First-principles data

When the point defect Cu_Hf in HfZrO4 (P21) (alloy with ordered site occupancies) is calculated with DD-RSH-CAM (remark: a further charge may be stable; this method missed its lab check), the minimum stable charge q_min is -3 e.
We ran DD-RSH-CAM on the point defect Rh_Zr in polar orthorhombic ZrO2 and found that its minimum stable charge q_min is -3 e.
We ran HSE06 on Be on Ga's site in ZnInGaO4 (R3m) (remark: not checked against measurements) and found that its minimum stable charge q_min is -1 e.
When Si on F's site in rutile MgF2 (P42/mnm) is calculated with r²SCAN with HSE06 band edges (remark: a charge may not be stable; a further charge may be stable), the minimum stable charge q_min is -3 e.
We ran r²SCAN with HSE06 band edges on the point defect Ti_i in ScAl7N8 (Cm) (alloy with ordered site occupancies) (remark: a lower state may be missing; a charge may not be stable; a further charge may be stable) and found that its minimum stable charge q_min is -3 e.
We ran HSE06 on the point defect Pd_Si in low quartz (SiO2) (remark: a charge may not be stable) and found that its minimum stable charge q_min is -4 e.
When the point defect Fe_Al in alpha-AlF3 is calculated with r²SCAN with HSE06 band edges (remark: a further charge may be stable; this method missed its lab check), the minimum stable charge q_min is -1 e.
We ran HSE06 on the point defect Ge_C in 4H-SiC (at the 2b Wyckoff position with 4 Si nearest neighbours, average distance 1.88 Å) and found that its minimum stable charge q_min is 0.00 e.
When the point defect P_i in beta-Si3N4 is calculated with DD-RSH-CAM (remark: a lower state may be missing; a further charge may be stable; this method missed its lab check), the minimum stable charge q_min is -3 e.
When the point defect Cr_i in In3AlAs4 (P-43m) (alloy with ordered site occupancies) is calculated with DD-RSH-CAM (remark: a lower state may be missing; a further charge may be stable; this method missed its lab check), the minimum stable charge q_min is 0.00 e.
We ran HSE06 on the point defect Hf_Al in Al7BN8 (Cm) (ordered-alloy cell, site 4b, N coordination number 4, mean interatomic distance to these N atoms 1.90 Å) (remark: a charge may not be stable; the carriers may be the host's own; this method missed its lab check) and found that its minimum stable charge q_min is -3 e.
When the point defect Si_O in anatase TiO2 is calculated with r²SCAN with HSE06 band edges (remark: a further charge may be stable), the minimum stable charge q_min is 0.00 e.
We ran r²SCAN+rVV10 with HSE06 band edges on the point defect As_Mo in 3R-MoS2 (R3m) (remark: a charge may not be stable; this method missed its lab check) and found that its minimum stable charge q_min is -2 e.
When the point defect B_Ga in beta-Ga2O3 (Wyckoff letter i, multiplicity 4, bonded to 4 O, mean bond length 1.85 Å) is calculated with DD-RSH-CAM, the minimum stable charge q_min is 0.00 e.
We ran HSE06 on interstitial Fe in 2H-WS2 (P63/mmc) (remark: a lower state may be missing; this method missed its lab check) and found that its minimum stable charge q_min is 0.00 e.
We ran r²SCAN with HSE06 band edges on the point defect Cr_Sc in C-type Sc2O3 (substitutional site 8a, coordination number 6 with O ligands, mean bond length at the site 2.12 Å) (remark: this method missed its lab check) and found that its minimum stable charge q_min is -1 e.